DFT results

- ordered Hf0.5Ti0.5O2 (space group I41/a, #88): WC (remark: doubtful: it includes the strain energy of another functional's geometry) mixing enthalpy with respect to P42/nmc HfO2 and P42/nmc TiO2 -62.96 meV/atom
- Hf3TiO8 (space group I-42m): PBE+U (remark: doubtful: it includes the strain energy of another functional's geometry) mixing enthalpy with respect to P42/nmc HfO2 and P42/nmc TiO2 -29.78 meV/atom
- ordered Hf0.25Ti0.75O2 (space group I-42m, #121): optB88-vdW (remark: doubtful: the cell and its end members may not have kept one structure) mixing enthalpy with respect to P42/nmc HfO2 and P42/nmc TiO2 -9.991 meV/atom